DFT results

- Be_Pd in a-Pd<sub>80</sub>Si<sub>20</sub>, averaged over sites: r2SCAN meta-GGA (remark: not checked against measurements; a learned potential made the glass) E<sub>sub</sub> with μ_Be and μ_Pd set to the bulk elements 0.09 eV
- Si<sub>3</sub>N<sub>4</sub>/GaN system (polar GaN orientations), N dangling bond (backed by two Si) (charge 0; spin moment 1 μB; 3.3 Å into the amorphous Si3N4 from the interface at the Ga face (0001) of GaN; nearest its centre are N at 0.0 Å, Si at 1.7 Å and Si at 1.7 Å) in a stack: PBEsol on HSE06 geometries (remark: atoms' shifts narrowly missed their lab check; one small model of the interface) initial-state shift in the 1s binding energy of one nitrogen atom caused by the defect centered 0.0 Å away 0.31 eV, initial-state contribution to the defect-induced Si 2p binding-energy shift ΔE<sub>B</sub> of an individual atom 1.7 Å from the defect center (algebraically lower of 2 distinct shifts at that distance) -0.18 eV, defect-induced Si 2p BE shift without final-state effects (one atom 1.7 Å from the defect center, higher signed value of the 2 site types there) -0.10 eV, initial-state shift in the 1s binding energy of one nitrogen atom caused by the defect centered 2.5 Å away 0.15 eV, initial-state contribution to the defect-induced N 1s binding-energy shift ΔE<sub>B</sub> of an individual atom 2.6 Å from the defect center (algebraically lower of 2 distinct shifts at that distance) -0.01 eV, defect-induced N 1s BE shift without final-state effects (one atom 2.6 Å from the defect center, higher signed value of the 2 site types there) 0.13 eV
- bare Ir(111) surface, band of the up-and-down vibration of H bonded to three Ir (mixed with the in-plane vibration of H bonded to three Ir; one mode per cell) at the reacting site before the step SiH3* → SiH2* + H* (earlier: SiH4 dissociates at its bond to H), 1.0 nm² surface cell: r²SCAN+rVV10 (remark: such values missed their lab check in r2SCAN+rVV10; one H had left the Si atom beforehand, which the equation doesn't show) harm. freq. 1312 cm^-1, harmonic vibrational frequency upon H-to-D isotopic substitution 930 cm^-1
- (01-12) surface of α-AlF<sub>3</sub> at its pentacoordinate site, ligand transfer F* + CCl4 → Cl* + CFCl3, which hands Cl to a top Al atom (originally bonded to 5 F), 1.92 nm² supercell: HSE06-D3(BJ)//r²SCAN+rVV10 (remark: not checked against measurements) initial-state adsorption energy E<sub>ads</sub> (negative values indicate binding) -0.56 eV, E(adsorbed products) − E(separated reactants) 0.02 eV